Calculated properties

SevenNet-l3i5 (machine-learned potential) predicts that CeVO4 (space group I41/amd) (+0.8% biaxial strain in the (100) plane) has a strain energy per atom of 1.375 meV/atom and a mean biaxial stress (tension positive) of 1.865 GPa.
PET-MAD-S 1.6 (machine-learned potential) gives inverse perovskite La3InN (+2.4% biaxial strain parallel to (001)) a strain energy per atom of 10.94 meV/atom and a mean biaxial stress (tension positive) of 2.673 GPa.
PET-MAD-S 1.6 (machine-learned potential) gives orthorhombic In2GaP3 (space group Imm2, No. 44) ([010], [100] shear strain component = +3.38%) a strain energy per atom of 2.047 meV/atom and a shear stress σs of 0.804 GPa.
PET-MAD-S 1.6 (machine-learned potential) predicts that Y2ScInN4 (space group R3m) (-4.5% biaxial strain in the (0001) plane) has a strain energy per atom of 70.47 meV/atom and a mean biaxial stress (tension positive) of -20.18 GPa.
PET-OMat-S+D3(BJ) (machine-learned potential) gives rhombohedral Ga3B2NP4 (space group R3m, No. 160) ([0001], [11-20] shear strain component = +4.5%) a strain energy per atom of 5.550 meV/atom and a shear stress σs of 2.596 GPa.
GFN1-xTB (tight binding) predicts that trigonal Ge2Sn (space group P3m1, No. 156) (-2.25% biaxial strain parallel to (0001)) has a strain energy per atom of 9.033 meV/atom and a mean biaxial stress (tension positive) of -2.038 GPa.
PET-OMAD-S (machine-learned potential) gives orthorhombic Au2CuSn3 (space group Cmc2_1, No. 36) (+2% (001) biaxial strain, out-of-plane dimension fixed) a strain energy per atom of 9.012 meV/atom and a mean biaxial stress (tension positive) of 3.256 GPa.
bond-order (force field) predicts that trigonal ordered Cd0.5Zn0.5Te (space group P3m1, No. 156) (under uniaxial strain of +1.5% in the [11-20] direction, other dimensions fixed) has a strain energy per atom of 1.634 meV/atom and a longitudinal stress in uniaxial tension (+) or compression (−) of 1.076 GPa.
PET-OMat-S (machine-learned potential) gives zinc-blende InSb (space group F-43m) (+1% biaxial strain in the (001) plane) a strain energy per atom of 0.819 meV/atom and a mean biaxial stress (tension positive) of 0.368 GPa.
PET-MAD-S 1.6 (machine-learned potential) gives tetragonal Nb4N5 (space group I4/m, No. 87) (-4.5% biaxial strain parallel to (100)) a strain energy per atom of 87.17 meV/atom and a mean biaxial stress (tension positive) of -30.13 GPa.
r2SCAN predicts that monoclinic Pb2Se2VO8Cl (space group P2_1, No. 4) ([010], [100] shear strain component = +1.5%) has a strain energy per atom of 0.362 meV/atom and a shear stress σs of 0.466 GPa.
rev-vdW-DF2 gives a sheet of BN (+1% biaxial strain in its plane) a strain energy per atom of 5.680 meV/atom and a mean normal membrane stress (tension positive) of 3.393 N/m.
PBE predicts that CdSb-type ZnAs (+1.2% uniaxial strain parallel to [010]) has a strain energy per atom of 0.802 meV/atom and a longitudinal stress in uniaxial tension (+) or compression (−) of 1.216 GPa.
r2SCAN predicts that cubic Ti3AlN (space group Pm-3m, No. 221) (+1.5% biaxial strain parallel to (001)) has a strain energy per atom of 2.215 meV/atom and a mean biaxial stress (tension positive) of 2.053 GPa.
PBEsol predicts that cubic WS3 (space group Pm-3m, No. 221) (+2.4% biaxial strain parallel to (111)) (remark: doubtful) has a strain energy per atom of 9.396 meV/atom.
PBEsol gives orthorhombic Ti2Nb2CN3 (space group Pmmm, No. 47) (-1% biaxial strain parallel to (100)) a strain energy per atom of 4.457 meV/atom and a mean biaxial stress (tension positive) of -6.431 GPa.